We ran DFT (r2SCAN) on MgAg<sub>6</sub>Zn<sub>6</sub> (Immm) and found that its electronic density of states at the Fermi level N(E<sub>F</sub>) is 0.27 per eV per atom.

We ran hybrid DFT (HSE06) on Na<sub>2</sub>CeMgS<sub>4</sub> (P2/m) and found that its calculated electronic band gap is 2.29 eV.